Simulation summary

* S diffusion along the Σ5 (001) twist grain boundary in fcc Ir: r2SCAN (remark: this method missed its lab check) E<sub>seg</sub> relative to the most stable bulk Ir site (negative = bound) -1.74 eV